HSE06 hybrid DFT gives HfNb$_{2}$C$_{3}$ [#164] (remark: doubtful: it includes the strain energy of another functional's geometry) a heat of formation of -0.83 eV/atom.